Computed values

With r²SCAN, we obtain for a neutral Ge-on-Si antisite (site 3 of 4) in Si4GeSn3 [P3m1] (32-atom cell) a mean outward shift of the defect site's first shell of neighbours of 0.038 Å and a largest shift of a host atom of 0.041 Å.